With PBEsol, we obtain for the (101) surface of Nb3Si2 in P4/mbm (10.8 Å film) a surface energy σ of 2.70 J/m2.